Computed values

* amorphous InGaZnO4 of low density (5.53 g/cm³), O atom (bonded to 2 In and 1 Zn; 2.86 Å from the defect) at an O vacancy holding two H (charge +2; as one H on metal and a hydroxyl; the missing O was bonded to 2 In and 1 Zn; nearest metals In at 2.1 Å, In at 2.1 Å, Zn at 2.6 Å, Zn at 3.6 Å and Zn at 3.6 Å): r2SCAN (remark: such values missed their lab check; a learned potential made the glass) C_Q(¹⁷O) 4.12 MHz, η (EFG) 0.77
* amorphous multicomponent oxide with In, Ga and Zn cations in a mole ratio of 2:1:1, O atom (bonded to 2 In at 1.99 Å), defect-free, melt-quenched sample 5: LAK on r2SCAN geometries (remark: such values missed their lab check; a learned potential made the glass) C_Q(¹⁷O) 5.19 MHz
* non-crystalline In-Zn oxide of metal composition In:Zn = 2:1, O atom (bonded to 4 In; 2.60 Å from the defect) at an O vacancy (charge +2; the missing O was bonded to 3 In and 1 Zn; nearest metals Zn at 1.9 Å, In at 2.3 Å, In at 2.6 Å, In at 2.7 Å and In at 3.2 Å): LAK on r2SCAN geometries (remark: such values missed their lab check; a learned potential made the glass) C_Q(¹⁷O) 4.05 MHz
* amorphous multicomponent oxide with In, Ga and Zn cations in a mole ratio of 5:1:6, O atom (bonded to 2 In and 1 Zn at 1.93 to 2.13 Å), defect-free, melt-quenched sample 4: r2SCAN with semicore states (remark: such values missed their lab check; a learned potential made the glass) C_Q(¹⁷O) 4.36 MHz
* amorphous multicomponent oxide with In, Ga and Zn cations in a mole ratio of 1:3:6, O atom (bonded to 1 Ga and 2 Zn; 2.55 Å from the defect) at an O vacancy holding one H (charge -1; as H on metal; the missing O was bonded to 2 Ga and 1 Zn; nearest metals Ga at 1.8 Å, Zn at 2.0 Å, Ga at 2.4 Å, Zn at 2.5 Å and Zn at 3.1 Å): r2SCAN (remark: such values missed their lab check; a learned potential made the glass; it may ionize in a larger cell; metals trap two of the electrons, and in HSE06 such forms are almost never as stable as charge +1) C_Q(¹⁷O) 5.03 MHz, η (EFG) 0.45
* non-crystalline In-Zn oxide of metal composition In:Zn = 1:2, O atom (bonded to 1 In and 3 Zn; 3.56 Å from the defect) at interstitial H (charge +1; as a hydroxyl; nearest metals Zn at 2.4 Å, Zn at 2.6 Å, Zn at 2.6 Å, In at 2.7 Å and In at 2.8 Å): LAK on r2SCAN geometries (remark: such values missed their lab check; a learned potential made the glass) C_Q(¹⁷O) 2.04 MHz
* non-crystalline In-Ga oxide of metal composition In:Ga = 3:1, O atom (bonded to 2 In and 1 Ga; 3.97 Å from the defect) at an O vacancy (charge 0; the missing O was bonded to 3 In; nearest metals In at 1.7 Å, In at 2.0 Å, In at 2.1 Å, In at 3.7 Å and In at 3.7 Å): HSE06 on r2SCAN geometries (remark: such values missed their lab check; a learned potential made the glass; the structure isn't a minimum in HSE06; it may ionize in a larger cell) C_Q(¹⁷O) 6.20 MHz
* amorphous multicomponent oxide with In, Ga and Zn cations in a mole ratio of 2:1:2, O atom (bonded to 2 In and 2 Zn; 3.10 Å from the defect) at an O vacancy holding one H (charge -1; as H on metal; the missing O was bonded to 1 In, 1 Ga and 1 Zn; nearest metals Ga at 1.9 Å, Zn at 1.9 Å, In at 2.2 Å, In at 3.5 Å and Ga at 3.5 Å): LAK on r2SCAN geometries (remark: such values missed their lab check; a learned potential made the glass; it may ionize in a larger cell; metals trap two of the electrons, and in HSE06 such forms are almost never as stable as charge +1) C_Q(¹⁷O) 3.27 MHz